Calculated properties

crystal, space group, method, calculated band gap [eV]
Sc12MgCo6, No. 204, r2SCAN, 0.00
Sn3Te2Se, No. 164, r2SCAN+rVV10, 0.00
Cu3TeS3Br, R3m, HSE06, 1.95
Ba4Mg6F19, No. 197, r2SCAN, 0.00
C20H18B2N2O12, P-1, HSE06, 4.13
RbSrZnBr5, No. 15, r2SCAN+rVV10, 4.37
C11H9N3, No. 2, HSE06, 3.48
CsRbTc2O8, No. 166, HSE06, 5.07
BaNi2S3, No. 92, HSE06, 2.12
GaV2O6, Cm, HSE06, 1.87
BaSc(BO3)2, No. 148, HSE06, 0.00
Sc4CoRhCu2, R-3m, r2SCAN, 0.00